Calculated properties

Calculations on the gas-phase dissociation CoF2Cl → CoF2 + Cl with r2SCAN-D4//ωB97X-D3(BJ) (remark: not checked against measurements) yield a bond dissociation energy at 0 K of 2.72 eV.
With r2SCAN+rVV10, we obtain for the reaction [C4H4N]* + MoCl5 → Cl* + [C4H4N]MoCl4* at a full inhibitor layer of pyrrole (bound by pyrrole → C4H4N* + ½ H2; 4.6 per nm²) on bare (110) face of molybdenum (in-plane cell area 1.54 nm²) (remark: not checked against measurements; an unconfirmed saddle; the adsorbed precursor is ionized, so this holds only at about one per cell) an activation barrier (from the adsorbed state) of 1.47 eV.
Calculations on SiO2 (space group P3121) (α-quartz structure, in shear on (01-11) along [-12-1-3], other stresses relaxed) with r2SCAN (remark: the indices depend on the axes' setting, which may be turned 180° about c from the usual one) yield a volume change (at 42% shear strain) of -5.8 %, a volume change (at 43% shear strain) of -5.3 %, a volume change (at 43.8% shear strain) of -5.1 %, a volume change (at 44.6% shear strain) of -4.5 % and a volume change (at 45.5% shear strain) of -7.3 %.
Calculations on the aqueous cleavage of the Ge-O bond of GeCl2(OH)-OGeH3 (a cluster model of GeO2) by HF (3 further explicit waters, etchant at 1 mol/L, associative path) with LC-ωPBE-D3(BJ)/SMD//B3LYP-D4 (remark: this method missed its lab check; the vibrations don't confirm a saddle) yield a Gibbs energy barrier at 25 °C (largest rise from the reactants or any minimum reached first) of 42.5 kJ/mol and a log10 of the Eyring rate per bond in s⁻¹ (25 °C, 1 mol/L of etchant) of 5.3.
With ωB97M-V/SMD//B3LYP-D4, we obtain for F⁻-induced Si–Si bond scission in the silicon model cluster SiF3–SiH3 in water (3 additional explicit water molecules, 1 M etchant, associative mechanism) (remark: this method missed its lab check) a Gibbs energy barrier at 25 °C (largest rise from the reactants or any minimum reached first) of 74.4 kJ/mol, a log10 of the Eyring rate per bond in s⁻¹ (25 °C, 1 mol/L of etchant) of -0.2 and a log10 of the second-order Eyring rate constant per bond in L mol⁻¹ s⁻¹ (25 °C, dilute limit) of 3.8.
Calculations on the gas-phase fragmentation of MoHCl2⁺ to Cl⁺ and neutral MoHCl with ωB97M-V//ωB97X-D3(BJ) (remark: not checked against measurements) yield a dissociation energy at 0 K of 8.08 eV.
With PBEsol ΔSCF on r2SCAN+rVV10 geometries, we obtain for a surface Pd atom (bonded to 9 Pd, and to Cl of the adsorbate; level with the adsorbate-free surface's top heavy atom; one of 3 alike) beside the adsorbed product of the step MoO2Cl2 → MoO2Cl* + Cl* on adsorbate-free Pd (111) facet (0.95 nm⁻² coverage) (remark: its lab check passed, but had no case like this; the product may have lower forms) a core-level Pd 3d5/2 binding energy (from the Fermi level, calibrated to one measured line) of 335.02 eV and a core-level Pd 3d5/2 binding-energy shift (relative to the substrate's own line) of -0.07 eV.
Calculations on the tetragonal (P42/nmc) phase of Hf0.5Zr0.5O2 doped with Sc on 6.25% of cation sites, with 1.56% of the O sites vacant for charge compensation (Hf15Zr15Sc2O63 SQS supercell, one configuration, matched to the polar phase's (001) plane at -1% biaxial strain, own lowest-energy orientation) with r2SCAN+rVV10 (remark: not checked against measurements) yield a shortest edge of the pseudocubic cell of 4.990 Å, a middle edge of the pseudocubic cell of 5.079 Å and a longest edge of the pseudocubic cell of 5.189 Å.
With LDA on r2SCAN geometries, we obtain for the γ-line for a rigid shift of 1/6[11-2] on the (111) plane of cubic beryllium selenide (space group F-43m, no. 216) (twinning GSFE path, glide set, starting from a crystal with an intrinsic stacking fault on the adjacent plane) (remark: not checked against measurements) a unstable stacking fault energy (relaxed only along the normal, relative to the perfect crystal) of 1127 mJ/m² and a fault energy after the whole slip (relaxed only along the normal, relative to the perfect crystal) of 22.1 mJ/m².
Calculations on gaseous SnPhCl2 (name: dichloro(phenyl)tin) with ωB97M-V//ωB97X-D3(BJ) (remark: not checked against measurements) yield an adiabatic ionization energy of 7.42 eV.
With r2SCAN, we obtain for an In atom (bonded to 5 O; 3.45 Å from the defect) at interstitial H (charge -1; as H on metal; nearest metals Zn at 1.6 Å, Zn at 2.0 Å, Zn at 2.5 Å, Zn at 2.7 Å and Zn at 3.1 Å) in amorphous In-Ga-Zn oxide (In:Ga:Zn = 1:1:4) (remark: not checked against measurements; a learned potential made the glass; usually not the lowest form at this charge; without the cell's charged background, about 0.2 eV higher per unit of positive charge; with the core hole its sign may differ) an initial-state In 1s binding-energy shift (relative to its element's mean in the defect-free film) of 0.34 eV and an initial-state In 1s binding-energy shift (relative to the same atom without the defect) of -0.01 eV.
With r2SCAN, we obtain for an O atom (bonded to 2 Ga and 1 Zn; 2.55 Å from the defect) at interstitial H (charge -1; as H on metal; nearest metals Ga at 1.6 Å, Zn at 1.8 Å, Zn at 2.8 Å, Ga at 2.9 Å and Ga at 2.9 Å) in amorphous ternary oxide containing gallium and zinc in a mole ratio of 1 to 2 (remark: not checked against measurements; a learned potential made the glass; usually not the lowest form at this charge; without the cell's charged background, about 0.2 eV higher per unit of positive charge; with the core hole its sign may differ) an initial-state O 1s binding-energy shift (relative to its element's mean in the defect-free film) of -0.16 eV and an initial-state O 1s binding-energy shift (relative to the same atom without the defect) of -0.25 eV.